Computed values

r2SCAN gives alpha-Ta(001) surface (14.8 Å thick layer) (remark: doubtful: it includes the strain energy of another functional's geometry) an E_surf of 2.64 J m⁻². Experimentally, Ta (bcc, Im-3m) has a mean surface energy of 2.9 J/m² (value for 0 K).

optB88-vdW predicts that a neutral Te-site vacancy (V_Te) (next to 3 Cd and 1 Zn) in trigonal ordered Cd0.5Zn0.5Te (P3m1) (relative to the pure elements, supercell of 36 atoms) (remark: doubtful: it includes the strain energy of another functional's geometry) has a ΔE_f of 1.71 eV.

PET-MAD-S 1.6 (machine-learned potential) gives cubic KRbAgAlF6 (F-43m) a θ_D from the mean sound velocity of 292.1 K.

r2SCAN gives orthorhombic Th2CeO6(001) surface (Immm) (5.8 Å thick layer) a theoretical band gap of 1.76 eV.

PBEsol predicts that tetragonal CoNiSi4(100) surface (P4/nmm) (3.8 Å thick layer) has an electron work function of 4.72 eV.

PBEsol gives cubic Zr4H7O (P-43m) (remark: doubtful) a density of states within about 0.4 eV of the Fermi energy of 0.284 states/eV per atom.

r2SCAN+D3(BJ)-ATM gives tetragonal ordered In0.8Ga0.2Sb(100) surface (I-4m2) (7.0 Å thick layer) (remark: doubtful: it includes the strain energy of another functional's geometry) an E_surf of 0.58 J m⁻².

LDA predicts that orthorhombic GeSc2SeTe3 (Imm2) has a cell parameter a of 5.647 Å, a lattice parameter b of 5.735 Å, a c of 11.10 Å, a theoretical density of 5.766 g/cm³, a mean distance to the closest neighbouring atom of 2.728 Å and a min. internuclear distance of 2.568 Å.

LDA predicts that a neutral Zn vacancy in ZnCr2Se4 (Fd-3m) (28-atom cell, from the pure elements) (remark: doubtful: it includes the strain energy of another functional's geometry) has a ΔE_f of 1.81 eV.

r2SCAN gives monoclinic Ge3Sb2S3Te3 (Cm) a theoretical density of 4.990 g/cm³, a mean distance to the closest neighbouring atom of 2.557 Å, a cell parameter a of 13.03 Å, a lattice parameter b of 5.889 Å, a c of 8.902 Å and a lattice angle β of the conventional cell of 113.6 deg.

PBE predicts that trigonal In3PAs2(11-20) surface (P3m1) (8.6 Å thick layer) has an E_surf of 0.46 J m⁻².

PBE gives the (010) surface of marcasite-type FeSe2 (Pnnm) (17.4 Å film) (remark: doubtful) an IP of 4.92 eV.

PBEsol gives trigonal Ge3C(11-20) surface (P3m1) (5.4 Å thick layer) a mean distance to the closest neighbouring atom of 2.092 Å, a slab thickness between the outermost nuclei of 4.739 Å and a min. internuclear distance of 1.896 Å.

PBEsol gives N replacing O (N_O) (next to 2 Mg and 2 Ti) in orthorhombic MgZrTiO5 (Amm2) (10% N-doped) (remark: doubtful: two programs disagree under PBEsol) a max. atomic spin moment m_s of 0.480 Bohr magnetons.

PBEsol gives Sn replacing As (Sn_As) (8-fold site) in tetragonal YCuAs2 (P4/nmm) (1/16 substitution) a cell parameter a of 3.881 Å, a c of 9.745 Å, an average bond length at the dopant site (8 nearest neighbors) of 2.940 Å and a volume change per atom of 1.274 %.

r2SCAN gives a nanosheet of ordered AlTe0.5Se0.375S0.125 an orientationally averaged effective hole mass (harmonic average) of 0.238 m_e.